rev-vdW-DF2 run on AlGeTe in No. 166 finished: bulk modulus = 30 GPa